r²SCAN gives Mg2Hf4CN (space group P-3m1, trigonal) a PDOS(E_F) of hafnium 5d orbitals per eV per atom of Hf of 0.66, a PDOS(E_F) of carbon 2p orbitals per eV per atom of C of 0.085 and a PDOS(E_F) of nitrogen 2p orbitals per eV per atom of N of 0.11.

r²SCAN predicts that terbium phosphide (space group Fm-3m, cubic) has a PDOS(E_F) of terbium 5d orbitals per eV per atom of Tb of 0.076 and a PDOS(E_F) of phosphorus 3p orbitals per eV per atom of P of 0.084.